Simulation summary

gaseous AsMe2(OSiMe3), name: dimethyl(trimethylsiloxy)arsine
functional: binary-encounter-Bethe (BEB) theory on Hartree-Fock orbitals with an ωB97M-V threshold
remark: this method missed its lab check
maximum total EI cross section: 22.4 Å²

gaseous YH(tBu)2, name: bis(tert-butyl)hydridoyttrium
functional: binary-encounter-Bethe (BEB) theory on G0W0 levels//ωB97X-D3(BJ)
remark: not checked against measurements
maximum total EI cross section: 30.6 Å²
electron kinetic energy at the ionisation cross-section peak (E_peak): 68 eV

gaseous SnCl4(NCMe), name: (acetonitrile)tetrachlorotin
functional: binary-encounter-Bethe (BEB) theory on Hartree-Fock orbitals with an ωB97M-V threshold
remark: this method missed its lab check
maximum total EI cross section: 21.3 Å²

gaseous GeCl3(OtBu), name: (tert-butoxy)trichlorogermane
functional: binary-encounter-Bethe (BEB) theory on Hartree-Fock orbitals with an ωB97M-V threshold
remark: this method missed its lab check
maximum total EI cross section: 22.6 Å²

gaseous In(O)Me, name: methyloxoindium
functional: binary-encounter-Bethe (BEB) theory on Hartree-Fock orbitals with an ωB97M-V threshold
remark: this method missed its lab check
maximum total EI cross section: 9.27 Å²

gaseous InCl3(NH3), name: amminetrichloroindium
functional: binary-encounter-Bethe (BEB) theory on Hartree-Fock orbitals with an ωB97M-V threshold
remark: this method missed its lab check
maximum total EI cross section: 15.9 Å²

gaseous Ir(iPr-amd)(C2H4), name: (N,N'-diisopropylacetamidinato)(ethylene)iridium
functional: binary-encounter-Bethe (BEB) theory on G0W0 levels//ωB97X-D3(BJ)
remark: not checked against measurements
maximum total EI cross section: 43.7 Å²
electron kinetic energy at the ionisation cross-section peak (E_peak): 70 eV

gaseous Mg(NMe2), name: (dimethylamido)magnesium
functional: binary-encounter-Bethe (BEB) theory on G0W0 levels//ωB97X-D3(BJ)
remark: this method missed its lab check
maximum total EI cross section: 12.8 Å²

gaseous Ta(SiCl3)Cl4, name: tetrachloro(trichlorosilyl)tantalum
functional: binary-encounter-Bethe (BEB) theory on G0W0 levels//ωB97X-D3(BJ)
remark: not checked against measurements
maximum total EI cross section: 30.8 Å²
electron kinetic energy at the ionisation cross-section peak (E_peak): 68 eV

gaseous BiPh3, name: triphenylbismuth
functional: binary-encounter-Bethe (BEB) theory on G0W0 levels//ωB97X-D3(BJ)
remark: this method missed its lab check
maximum total EI cross section: 48.3 Å²

gaseous In(NEtMe)2, name: bis(ethylmethylamido)indium
functional: binary-encounter-Bethe (BEB) theory on G0W0 levels//ωB97X-D3(BJ)
remark: this method missed its lab check
maximum total EI cross section: 28.7 Å²

gaseous W(OMe)4, name: tetramethoxotungsten
functional: binary-encounter-Bethe (BEB) theory on G0W0 levels//ωB97X-D3(BJ)
remark: not checked against measurements
maximum total EI cross section: 26.0 Å²
electron kinetic energy at the ionisation cross-section peak (E_peak): 78 eV

gaseous Co(C2H4)2, name: bis(ethylene)cobalt
functional: binary-encounter-Bethe (BEB) theory on G0W0 levels//ωB97X-D3(BJ)
remark: not checked against measurements; spin-contaminated
maximum total EI cross section: 16.4 Å²
electron kinetic energy at the ionisation cross-section peak (E_peak): 82 eV

gaseous HfCp2(OH)2, name: bis(cyclopentadienyl)dihydroxohafnium
functional: binary-encounter-Bethe (BEB) theory on G0W0 levels//ωB97X-D3(BJ)
remark: not checked against measurements
maximum total EI cross section: 32.8 Å²
electron kinetic energy at the ionisation cross-section peak (E_peak): 74 eV

gaseous PtCl2(cod), name: dichloro(1,5-cyclooctadiene)platinum
functional: binary-encounter-Bethe (BEB) theory on Hartree-Fock orbitals with an ωB97M-V threshold
remark: not checked against measurements
maximum total EI cross section: 29.9 Å²
electron kinetic energy at the ionisation cross-section peak (E_peak): 75 eV

gaseous VO(OEt)3, name: triethoxooxovanadium
functional: binary-encounter-Bethe (BEB) theory on Hartree-Fock orbitals with an ωB97M-V threshold
remark: not checked against measurements
maximum total EI cross section: 23.7 Å²
electron kinetic energy at the ionisation cross-section peak (E_peak): 87 eV

gaseous Ru(Me-amd), name: (N,N'-dimethylacetamidinato)ruthenium
functional: binary-encounter-Bethe (BEB) theory on G0W0 levels//ωB97X-D3(BJ)
remark: not checked against measurements; a ground state's spin is unsure
maximum total EI cross section: 25.3 Å²
electron kinetic energy at the ionisation cross-section peak (E_peak): 70 eV

gaseous Al(iBu)Cl2, name: dichloro(isobutyl)aluminium
functional: binary-encounter-Bethe (BEB) theory on Hartree-Fock orbitals with an ωB97M-V threshold
remark: this method missed its lab check
maximum total EI cross section: 19.0 Å²

gaseous GeH2I, name: iodogermyl radical
functional: binary-encounter-Bethe (BEB) theory on Hartree-Fock orbitals with an ωB97M-V threshold
remark: this method missed its lab check
maximum total EI cross section: 9.84 Å²

gaseous As(SiMe3)Cl2, name: dichloro(trimethylsilyl)arsine
functional: binary-encounter-Bethe (BEB) theory on G0W0 levels//ωB97X-D3(BJ)
remark: this method missed its lab check
maximum total EI cross section: 24.2 Å²

gaseous SiH2(OH), name: dihydrido(hydroxo)silicon
functional: binary-encounter-Bethe (BEB) theory on G0W0 levels//ωB97X-D3(BJ)
remark: this method missed its lab check
maximum total EI cross section: 6.09 Å²

gaseous BCl(OiPr), name: chloro(isopropoxo)boron
functional: binary-encounter-Bethe (BEB) theory on Hartree-Fock orbitals with an ωB97M-V threshold
remark: this method missed its lab check
maximum total EI cross section: 13.7 Å²

gaseous SiH2(NiPr2), name: (diisopropylamido)dihydridosilicon
functional: binary-encounter-Bethe (BEB) theory on G0W0 levels//ωB97X-D3(BJ)
remark: this method missed its lab check
maximum total EI cross section: 24.4 Å²

gaseous ZnEt(NHtBu), name: (tert-butylamido)(ethyl)zinc
functional: binary-encounter-Bethe (BEB) theory on Hartree-Fock orbitals with an ωB97M-V threshold
remark: this method missed its lab check
maximum total EI cross section: 21.4 Å²

gaseous PtF3, name: platinum trifluoride
functional: binary-encounter-Bethe (BEB) theory on G0W0 levels//ωB97X-D3(BJ)
remark: not checked against measurements
maximum total EI cross section: 9.15 Å²
electron kinetic energy at the ionisation cross-section peak (E_peak): 104 eV

gaseous AsH2Cl, name: chloroarsine
functional: binary-encounter-Bethe (BEB) theory on G0W0 levels//ωB97X-D3(BJ)
remark: this method missed its lab check
maximum total EI cross section: 8.41 Å²

gaseous CH2BrI, name: bromoiodomethane
functional: binary-encounter-Bethe (BEB) theory on G0W0 levels//ωB97X-D3(BJ)
remark: this method missed its lab check
maximum total EI cross section: 12.6 Å²

gaseous CCl3O, name: trichloromethoxy radical
functional: binary-encounter-Bethe (BEB) theory on G0W0 levels//ωB97X-D3(BJ)
remark: this method missed its lab check
maximum total EI cross section: 12.8 Å²

gaseous Mn(CF3)(CO)5, name: pentacarbonyl(trifluoromethyl)manganese
functional: binary-encounter-Bethe (BEB) theory on Hartree-Fock orbitals with an ωB97M-V threshold
remark: not checked against measurements; its ionization threshold is unsure
maximum total EI cross section: 19.5 Å²
electron kinetic energy at the ionisation cross-section peak (E_peak): 110 eV

gaseous Ir(MeCp)2, name: bis(methylcyclopentadienyl)iridium
functional: binary-encounter-Bethe (BEB) theory on G0W0 levels//ωB97X-D3(BJ)
remark: not checked against measurements
maximum total EI cross section: 40.5 Å²
electron kinetic energy at the ionisation cross-section peak (E_peak): 68 eV

gaseous Be(OH)2, name: dihydroxoberyllium
functional: binary-encounter-Bethe (BEB) theory on Hartree-Fock orbitals with an ωB97M-V threshold
remark: this method missed its lab check
maximum total EI cross section: 5.31 Å²

gaseous P(NEt2)2(OH), name: bis(diethylamino)(hydroxy)phosphine
functional: binary-encounter-Bethe (BEB) theory on Hartree-Fock orbitals with an ωB97M-V threshold
remark: this method missed its lab check
maximum total EI cross section: 30.4 Å²